Compound  Case  Functional  Remark  Barrier height for polarization switching [meV per formula unit]
Mg-doped wurtzite ZnO with Mg on 50% of cation sites  (0001) thin film, 0% epitaxial strain, one Zn24Mg24O48 SQS supercell, lowest unconstrained path found for ferroelectric switching of 48 f.u.  DFT-LDA  not checked against measurements  58.4
wurtzite AlN with Zr on 6.25% of the cation sites and compensating vacancies on 2.08% of the cation sites  stress-free, one quasi-random Al44Zr3N48 cell, lowest unconstrained path found for polarization reversal in 48 formula units  r²SCAN+rVV10  not checked against measurements  79.6